Simulation summary

crystal  system  method  remark  ΔG(separated reactants → product complex) at 25 °C [kJ mol⁻¹]
breaking of the Zr-O bond in a cluster model of ZrO₂, Zr(OH)₃-OZr(OH)₃, on reaction with HF₂⁻ in the aqueous phase  with 6 extra explicit water molecules and 1 M etchant, route where the new group first attaches to the metal  LC-ωPBE-D3(BJ)/SMD//B3LYP-D4  this method missed its lab check; includes the metal's uptake of water; the metal may hold too few waters; forms with a further bridge, which can be much lower, were left out  -132.6
cleavage of the Si–C bond in SiF₃-C(SiH₃)₃ (model cluster for SiC or SiCO) by aqueous F⁻  plus 3 explicit H2O, etchant conc. 1 M, proceeding associatively  LC-ωPBE-D3(BJ)/SMD//B3LYP-D4  this method missed its lab check  -89.6